Calculated properties

crystal  case  theory  remark  energy of adsorption, negative when adsorption is favorable [eV]
SiH4 adsorbed on low-cristobalite SiO2(101) with a surface NH2 density of 4.9 nm⁻²  coverage 0.61 per nm², intact  ωB97M-V//r2SCAN+rVV10  not checked against measurements; the surface is metastable, as it has a lower form  -0.25